Calculated properties

| Crystal | Symmetry | System | Functional | Result |
|---|---|---|---|---|
| cubic bismuth iridate | Fd-3m | Bi 4f XPS peak, reference: bismuth, in space group 166 | r2SCAN | binding energy from the Fermi level 157.99 eV; binding energy shift 0.99 eV; initial state part of the shift 0.53 eV; screening part of the shift 0.46 eV |
| tetragonal Bi5In4Ba5 | P4nc | Bi 4f XPS peak, reference: bismuth, in space group 166 | r2SCAN | binding energy from the Fermi level 155.71 eV; binding energy shift -1.29 eV; initial state part of the shift -1.05 eV; screening part of the shift -0.25 eV |
| tetragonal BiY2O2 | I4/mmm | O 1s XPS peak, reference: IrO2, in space group 136 | r2SCAN | binding energy from the Fermi level 530.02 eV; binding energy shift 0.02 eV; initial state part of the shift -1.11 eV; screening part of the shift 1.13 eV |
| hexagonal Al3Zr3C5 | P63/mmc | C 1s XPS peak, reference: graphite, in space group 194 | r2SCAN | binding energy from the Fermi level 281.97 eV; binding energy shift -2.43 eV; initial state part of the shift -1.38 eV; screening part of the shift -1.05 eV |
| Co2MnAl | Fm-3m | Al 2p core level, reference: aluminium, in space group 225 | r2SCAN | binding energy from the Fermi level 71.25 eV; binding energy shift -1.45 eV; initial state part of the shift -1.92 eV; screening part of the shift 0.47 eV |
| AlTa2C MAX phase | - | Ta 4f XPS peak, reference: tantalum, in space group 229 | r2SCAN | binding energy from the Fermi level 22.92 eV; binding energy shift 1.32 eV; initial state part of the shift 1.19 eV; screening part of the shift 0.12 eV |
| ThSi2-type yttrium disilicide | - | Y 3d5/2 XPS peak | HSE06 | binding energy from the Fermi level 155.46 eV |
| Ni3PdSi4 | P21/m | Ni 2p core level, reference: NiAl, in space group 221 | r2SCAN | binding energy from the Fermi level 853.51 eV; binding energy shift 0.71 eV; initial state part of the shift 0.70 eV; screening part of the shift 0.01 eV |
| orthorhombic ZnPtSc | Cmcm | Pt 4f7/2 XPS peak | HSE06 | binding energy from the Fermi level 70.72 eV |
| Y5Pt2In4 | Pbam | Y 3d core level, reference: yttrium, in space group 194 | r2SCAN | binding energy from the Fermi level 156.13 eV; binding energy shift 0.33 eV; initial state part of the shift 0.15 eV; screening part of the shift 0.18 eV |
| hexagonal Zr5Ge3 | P63/mcm | Ge 3d5/2 XPS peak | HSE06 | binding energy from the Fermi level 28.25 eV |
| cubic RhCr3 | Pm-3n | Rh 3d XPS peak, reference: rhodium, in space group 225 | r2SCAN | binding energy from the Fermi level 307.04 eV; binding energy shift -0.16 eV; initial state part of the shift -0.38 eV; screening part of the shift 0.22 eV |